Computed values

PET-OMat-S (machine-learned potential) run on MnCo2Sn3 (Cmmm, orthorhombic), (100) plane strained biaxially by +1% (remark: without LO-TO splitting) finished: maximum zone-center phonon frequency (no LO-TO splitting) = 239 cm⁻¹
PBEsol+D3(BJ)-ATM run on In2Al2NAs3 (P-4m2) (remark: without LO-TO splitting) finished: maximum zone-center phonon frequency (no LO-TO splitting) = 427 cm⁻¹
HISS+SOC run on PoO2 (Fm-3m, cubic) (remark: without LO-TO splitting) finished: maximum zone-center phonon frequency (no LO-TO splitting) = 486 cm⁻¹
PBEsol run on Nb2Ru3Al (Cmmm) (remark: without LO-TO splitting) finished: maximum zone-center phonon frequency (no LO-TO splitting) = 328 cm⁻¹
LDA run on B2AsN (P-4m2, tetragonal), pressure: 8 GPa (remark: without LO-TO splitting) finished: maximum zone-center phonon frequency (no LO-TO splitting) = 873 cm⁻¹
PBEsol run on L12 Pt3In (Pm-3m, cubic), [001] axis strained by +3.6%, remaining dimensions unchanged (remark: without LO-TO splitting) finished: maximum zone-center phonon frequency (no LO-TO splitting) = 172 cm⁻¹
PET-MAD-S 1.6+D3(BJ) (machine-learned potential) run on Cd3Zn3SeTe5 (P3m1, trigonal) (remark: without LO-TO splitting) finished: maximum zone-center phonon frequency (no LO-TO splitting) = 221 cm⁻¹
HSE06 run on MgZn4Se2Te3 (R3m, rhombohedral), under uniaxial strain of -1% in the [1-100] direction (remark: without LO-TO splitting) finished: maximum zone-center phonon frequency (no LO-TO splitting) = 303 cm⁻¹
r2SCAN run on In2B2NSb3 (P3m1, trigonal) (remark: without LO-TO splitting) finished: maximum zone-center phonon frequency (no LO-TO splitting) = 605 cm⁻¹
PBEsol run on half-Heusler ZrPdSn (remark: without LO-TO splitting) finished: maximum zone-center phonon frequency (no LO-TO splitting) = 199 cm⁻¹
PBEsol run on Pt3PdSi2 (C222, orthorhombic) (remark: without LO-TO splitting) finished: maximum zone-center phonon frequency (no LO-TO splitting) = 387 cm⁻¹
r²SCAN+rVV10 run on MgWSe4 (C2/c, monoclinic) (remark: without LO-TO splitting) finished: maximum zone-center phonon frequency (no LO-TO splitting) = 304 cm⁻¹
HSE06 run on Ba2Ag2S2Se (C2/m, monoclinic), (001) plane strained biaxially by +1.5% (remark: without LO-TO splitting) finished: maximum zone-center phonon frequency (no LO-TO splitting) = 220 cm⁻¹
r2SCAN run on Pb2HgSn3Se6 (C2/m), -1% uniaxial strain along [010] (remark: without LO-TO splitting) finished: maximum zone-center phonon frequency (no LO-TO splitting) = 184 cm⁻¹
SevenNet-0+D3(BJ) (machine-learned potential) run on XeCl2 (I4/mmm, tetragonal) (remark: doubtful: it relaxed to a cell whose proportions differ from the given one's by over 8%; without LO-TO splitting) finished: maximum zone-center phonon frequency (no LO-TO splitting) = 532 cm⁻¹
optB88-vdW run on TaPt3 (P4/mmm) (remark: without LO-TO splitting) finished: maximum zone-center phonon frequency (no LO-TO splitting) = 186 cm⁻¹
MACE-MPA-0 (machine-learned potential) run on BaPdSiGe2 (I4mm, tetragonal), under biaxial strain of +3% in the (100) plane, other dimensions fixed (remark: without LO-TO splitting) finished: maximum zone-center phonon frequency (no LO-TO splitting) = 226 cm⁻¹
LDA run on Li2SnO3 (Cmmm, orthorhombic), under uniaxial strain of +1.2% in the [100] direction (remark: without LO-TO splitting) finished: maximum zone-center phonon frequency (no LO-TO splitting) = 630 cm⁻¹
PBEsol run on M-fergusonite LuNbO4, (001) plane strained biaxially by +2% (remark: without LO-TO splitting) finished: maximum zone-center phonon frequency (no LO-TO splitting) = 787 cm⁻¹
PBEsol run on Ag3NbSeTe3 (R3m, rhombohedral) (remark: without LO-TO splitting) finished: maximum zone-center phonon frequency (no LO-TO splitting) = 311 cm⁻¹
PBEsol run on cubic Li3Sb, under +3.6% shear between [110] and [001] (remark: without LO-TO splitting) finished: maximum zone-center phonon frequency (no LO-TO splitting) = 367 cm⁻¹
MACE-MPA-0 (machine-learned potential) run on Hf4InC2As (P-6m2, hexagonal) (remark: without LO-TO splitting) finished: maximum zone-center phonon frequency (no LO-TO splitting) = 437 cm⁻¹
PBEsol run on SrCdBiF (P4/nmm) (remark: without LO-TO splitting) finished: maximum zone-center phonon frequency (no LO-TO splitting) = 217 cm⁻¹
r2SCAN run on MgBeSi2As4 (I-4, tetragonal) (remark: without LO-TO splitting) finished: maximum zone-center phonon frequency (no LO-TO splitting) = 477 cm⁻¹
PBEsol run on HfTi2Ga3 (P-3m1) (remark: without LO-TO splitting) finished: maximum zone-center phonon frequency (no LO-TO splitting) = 242 cm⁻¹
PBEsol run on Ti3Ir2Ga3 (P-62m), on the lattice of Ti3Co2Ga3 (remark: without LO-TO splitting) finished: maximum zone-center phonon frequency (no LO-TO splitting) = 367 cm⁻¹
PBEsol run on In4Ga3Sb7 (R3m, rhombohedral) (remark: without LO-TO splitting) finished: maximum zone-center phonon frequency (no LO-TO splitting) = 207 cm⁻¹
PET-MAD-S 1.6 (machine-learned potential) run on YRh2Ga3 (P6/mmm, hexagonal) (remark: without LO-TO splitting) finished: maximum zone-center phonon frequency (no LO-TO splitting) = 283 cm⁻¹
AM05 run on LaYInZn (F-43m) (remark: without LO-TO splitting) finished: maximum zone-center phonon frequency (no LO-TO splitting) = 143 cm⁻¹
r2SCAN run on SrZnO2 (R-3m, rhombohedral), (10-10) plane strained biaxially by +1% (remark: without LO-TO splitting) finished: maximum zone-center phonon frequency (no LO-TO splitting) = 757 cm⁻¹
r2SCAN run on Li2SiTe3 (Cc, monoclinic) (remark: without LO-TO splitting) finished: maximum zone-center phonon frequency (no LO-TO splitting) = 397 cm⁻¹
CHGNet 0.3.0 (machine-learned potential) run on Mg2ScSn (P4/mmm), -1.2% biaxial strain in the (001) plane (remark: without LO-TO splitting) finished: maximum zone-center phonon frequency (no LO-TO splitting) = 142 cm⁻¹